Simulation summary

Calculations on greenockite (cadmium sulfide) (under biaxial strain of +2% in the (10-10) plane, other dimensions fixed) with DFT-PBEsol yield a calculated E_gap of 0.95 eV. Experimentally, unstrained CdS (P63mc) has a band gap of 2.4 eV (295 K). With DFT-r2SCAN, we obtain for Na₂Hg₂CaBi₂ (R-3m) an atomic volume of 30.0 Å3/atom.